Computed values

- gaseous Mo(tBu)F5, name: (tert-butyl)pentafluoromolybdenum: ωB97M-V//ωB97X-D3(BJ) Mo-centred 4d character of the orbital holding the additional electron in the structurally relaxed anion 70 %, F-centred 2p character of the orbital holding the additional electron in the structurally relaxed anion 23 %, fraction of the excess-electron orbital not spanned by the occupied free-atom shells at the anion equilibrium geometry 6 %, rms radius of the added electron's orbital at the anion equilibrium geometry 1.3 angstrom
- gaseous Mo(MeCp)2, name: bis(methylcyclopentadienyl)molybdenum: ωB97M-V//ωB97X-D3(BJ) Mo-centred 4d character of the orbital holding the additional electron in the structurally relaxed anion 73 %, C-centred 2p character of the orbital holding the additional electron in the structurally relaxed anion 25 %, rms radius of the added electron's orbital at the anion equilibrium geometry 1.8 angstrom
- gaseous MoHF2, name: difluorohydridomolybdenum: ωB97M-V//ωB97X-D3(BJ) Mo-centred 4d character of the orbital holding the additional electron in the structurally relaxed anion 77 %, F-centred 2p character of the orbital holding the additional electron in the structurally relaxed anion 14 %, Mo-centred 5s character of the orbital holding the additional electron in the structurally relaxed anion 5 %, rms radius of the added electron's orbital at the anion equilibrium geometry 1.4 angstrom
- gaseous MoCl3, name: molybdenum trichloride: ωB97M-V//ωB97X-D3(BJ) Mo-centred 4d character of the orbital holding the additional electron in the structurally relaxed anion 65 %, Cl-centred 3p character of the orbital holding the additional electron in the structurally relaxed anion 30 %, rms radius of the added electron's orbital at the anion equilibrium geometry 1.7 angstrom
- gaseous MoCl3(NCMe), name: (acetonitrile)trichloromolybdenum: ωB97M-V//ωB97X-D3(BJ) Mo-centred 4d character of the orbital holding the additional electron in the structurally relaxed anion 68 %, Cl-centred 3p character of the orbital holding the additional electron in the structurally relaxed anion 26 %, rms radius of the added electron's orbital at the anion equilibrium geometry 1.8 angstrom
- gaseous MoCl2(NCMe), name: (acetonitrile)dichloromolybdenum: ωB97M-V//ωB97X-D3(BJ) (remark: a ground state's spin is unsure) Mo-centred 4d character of the orbital holding the additional electron in the structurally relaxed anion 63 %, Cl-centred 3p character of the orbital holding the additional electron in the structurally relaxed anion 17 %, Mo-centred 5s character of the orbital holding the additional electron in the structurally relaxed anion 6 %, N-centred 2p character of the orbital holding the additional electron in the structurally relaxed anion 5 %, rms radius of the added electron's orbital at the anion equilibrium geometry 1.7 angstrom
- gaseous MoCl3(NEt2), name: trichloro(diethylamido)molybdenum: ωB97M-V//ωB97X-D3(BJ) Mo-centred 4d character of the orbital holding the additional electron in the structurally relaxed anion 70 %, Cl-centred 3p character of the orbital holding the additional electron in the structurally relaxed anion 25 %, fraction of the excess-electron orbital not spanned by the occupied free-atom shells at the anion equilibrium geometry 4 %, rms radius of the added electron's orbital at the anion equilibrium geometry 1.7 angstrom
- gaseous MoCp(CO)(NO), name: carbonyl(cyclopentadienyl)(nitrosyl)molybdenum: ωB97M-V//ωB97X-D3(BJ) Mo-centred 4d character of the orbital holding the additional electron in the structurally relaxed anion 59 %, C-centred 2p character of the orbital holding the additional electron in the structurally relaxed anion 23 %, O-centred 2p character of the orbital holding the additional electron in the structurally relaxed anion 15 %, rms radius of the added electron's orbital at the anion equilibrium geometry 1.7 angstrom
- gaseous MoF5(NHMe), name: pentafluoro(methylamido)molybdenum: ωB97M-V//ωB97X-D3(BJ) Mo-centred 4d character of the orbital holding the additional electron in the structurally relaxed anion 67 %, F-centred 2p character of the orbital holding the additional electron in the structurally relaxed anion 24 %, fraction of the excess-electron orbital not spanned by the occupied free-atom shells at the anion equilibrium geometry 6 %, rms radius of the added electron's orbital at the anion equilibrium geometry 1.3 angstrom
- gaseous MoO2Cl2(NHMe2), name: dichloro(dimethylamine)dioxomolybdenum: ωB97M-V//ωB97X-D3(BJ) Mo-centred 4d character of the orbital holding the additional electron in the structurally relaxed anion 62 %, O-centred 2p character of the orbital holding the additional electron in the structurally relaxed anion 20 %, Cl-centred 3p character of the orbital holding the additional electron in the structurally relaxed anion 12 %, fraction of the excess-electron orbital not spanned by the occupied free-atom shells at the anion equilibrium geometry 5 %, rms radius of the added electron's orbital at the anion equilibrium geometry 1.6 angstrom
- gaseous MoBr2, name: molybdenum dibromide: ωB97M-V//ωB97X-D3(BJ) Mo-centred 4d character of the orbital holding the additional electron in the structurally relaxed anion 75 %, Br-centred 4p character of the orbital holding the additional electron in the structurally relaxed anion 23 %, rms radius of the added electron's orbital at the anion equilibrium geometry 1.7 angstrom
- gaseous MoS3, name: molybdenum trisulfide: ωB97M-V//ωB97X-D3(BJ) Mo-centred 4d character of the orbital holding the additional electron in the structurally relaxed anion 71 %, Mo-centred 5s character of the orbital holding the additional electron in the structurally relaxed anion 16 %, S-centred 3p character of the orbital holding the additional electron in the structurally relaxed anion 12 %, rms radius of the added electron's orbital at the anion equilibrium geometry 1.5 angstrom